Simulation summary

| Crystal | System | Theory | d_avg of the bonds involved in the stretching mode [Å] |
|---|---|---|---|
| β-Si3N4(0001) with NH2 and NH coverages of 6.0 and 6.0 nm⁻² | band of the N-H stretch of weakly hydrogen-bonded NH bonded to two Si (2 modes per cell) at the reacting site before the step N-H* + SiHCl3 → N-SiHCl2* + HCl, lateral cell size 1.5 nm² | DFT-PBEsol | 1.040 |